| crystal | system | theory | remark | soft TO mode frequency for E ∥ a [1/cm] | soft-mode frequency (E ∥ b) [1/cm] | soft-mode frequency along the c axis [1/cm] | fractional soft-mode contribution to ε_ion along a | proportion of the ionic dielectric response along b arising from the soft phonon | soft-mode fraction of the ionic dielectric tensor component ε_ion,cc |
|---|---|---|---|---|---|---|---|---|---|
| perovskite CaTiO3 with 2 Nd for Ca and 2 Al for Ti in 8 formula units | one quasi-random cell, stress-free, space group Pm, pseudocubic axes a ≤ b ≤ c | LDA | the same calculation in r2SCAN+rVV10 missed its lab check; the perovskite cell's tilts and polarity may come from its cation order; the cell is polar, so this may be a frozen ferroelectric's response | 93 | 158 | 121 | 0.47 | 0.21 | 0.48 |
| Ge-doped BaZrO3 perovskite (1 Ge replacing Zr per 8 f.u.) | unstressed C2/m structure, pseudo-cubic axes ordered a ≤ b ≤ c | PBEsol | the same calculation in r2SCAN+rVV10 missed its lab check; its symmetry isn't settled | 111 | 109 | 109 | 0.43 | 0.21 | 0.21 |
| Ruddlesden-Popper Sr4Hf3O10 | (001) film at +2% biaxial strain, space group P21/c, the ideal Ruddlesden-Popper cell's axes a ≤ b | r²SCAN+rVV10 | this method missed its lab check; the Ruddlesden-Popper cell can't hold tilts that may lower it; r2SCAN+rVV10 missed a lab check of how strain shifts anatase's soft mode | 43 | 43 | 141 | 0.15 | 0.15 | 0.12 |
| BaTiO3-based perovskite alloy with 1 Sr on the Ba sublattice and 1 Hf on the Ti sublattice per 8 formula units | 1 SQS cell, unstressed, sp. gr. R3m, a_pc ≤ b_pc ≤ c_pc | r²SCAN+rVV10 | this method missed its lab check; the cell is polar, so this may be a frozen ferroelectric's response | 170 | 170 | 170 | 0.16 | 0.16 | 0.16 |